First-principles data

Cs2KAt3 (P-3m1) | PBEsol | CBM effective mass 0.27 m₀